Q: What does r2SCAN meta-GGA give for Ca4Ag3Sn (Pmm2)?
A: The ρλ along the worst axis is 36.2 ×10⁻¹⁶ Ω m².